HSE06+D3 run on ScSbTe3 [R3m] finished: calculated bandgap energy = 0.4 eV
r2SCAN+U run on Ge2VO6 [C2/c] finished: calculated bandgap energy = 1.1 eV